The reaction H2O → OH* + H* (dissociative adsorption) on bare rutile TiO2(110) (1.15 nm² cell) was studied in r²SCAN+rVV10 (remark: sensitive to the slab's thickness), where its length of the new H-O bond in the product equals 0.96 Å and its length of the new O-Ti bond in the product equals 1.81 Å.